Computed values

When a dilute Ta impurity in Zr3AlC (#63) is calculated with DFT (r2SCAN), the solution enthalpy ΔH_sol of tantalum is 0.33 eV, the ΔH_sol(Ta) at saturation is 0.33 eV and the volume change per Ta solute atom is -6.2 Å3. When Fe2Co3Si (#164) is calculated with DFT (r2SCAN), the charge-current spin polarization P_j (majority spin positive) is 90 %, the minimum plasma frequency over all directions is 4.93 eV, the largest plasma energy ħω_p along any direction is 5.84 eV, the resistivity scaling figure of merit ρ_0 × λ is 13.6 10⁻¹⁶ Ω m², the resistivity–mean free path product along the most favorable axis is 11.9 10⁻¹⁶ Ω m² and the ρλ figure of merit along the least favorable axis is 19.2 10⁻¹⁶ Ω m². When Ag2CdGeTe3Se (#8) is calculated with r²SCAN+rVV10, the atomic volume is 30.1 A^3/atom. We ran DFT (r2SCAN) on Fe5Zn4(301) surface (#139) and found that its γ_surf is 1.69 J/m². We ran r²SCAN+rVV10 on La4CoCu3 (#6) and found that its average formation energy E_f for a vacancy set is 1.30 eV. We ran RPA, on RPBE's structures on the (001) surface of PrRh2Si2 (I4/mmm) and found that its adsorption energy of CO in the random phase approximation is -1.09 eV. We ran DFT (r2SCAN) on CaAg6Ga2(102) surface (#123) (remark: on (102), next to Ca and Ga) and found that its adsorption energy ΔE_ads of NH3 dissociated into neighboring fragments, calculated with r2SCAN is -0.81 eV. When ZnTaO4 (#2) is calculated with r²SCAN+rVV10, the crystallographic density D_x is 7.27 g/cm³, the energy relative to competing phases is 125 meV per atom and the cohesive energy per atom is 5.82 eV atom⁻¹.